DFT results

In3Fe3Mn2 in Pmmm by MACE-MPA-0 (machine-learned potential) -> formation energy 0.21 eV/atom
ZnGa2SnO6 in P-6m2 by rev-vdW-DF2 -> formation energy -1.51 eV/atom
L10 GaNi2Fe by DFT (r2SCAN) (remark: doubtful: it relaxed to a cell whose proportions differ from the given one's by over 8%) -> formation energy -0.25 eV/atom
V5Sb4 in I4/m by mBEEF (remark: doubtful: it includes the strain energy of another functional's geometry) -> formation energy -0.21 eV/atom